Calculated properties

Crystal & Symmetry & Case & Functional & Result \\
\hline
zirconium germanide (Zr$_{2}$Ge) & - & film, in (101) orientation,, t ≈ 10 Å, outermost Ge atoms replaced with Si & GGA-PBEsol & density of states within about 0.2 eV of the Fermi level 0.815 states/eV per atom \\
Y2I2Cl & C2/m & Zr substituting for Y (next to 1 Cl), 1 in 12 & r²SCAN+D3(BJ) & net spin moment of the cell 1 μB; largest spin moment on one atom 0.576 μB \\